DFT results

1. oxygen interstitial in low-density a-InGaZnO4 with a density of 5.24 g cm⁻³, at a site where it rests at charge 0 as a peroxide ion, with O bonded to Ga at 1.91 Å, Ga at 1.95 Å, and O bonded to In at 2.17 Å: r²SCAN (remark: a learned potential made the glass; not checked against measurements, and a related check on crystals missed; a single hole may be bound too weakly; one site in one model; a lower form of another sort isn't counted) effective correlation energy U -0.58 eV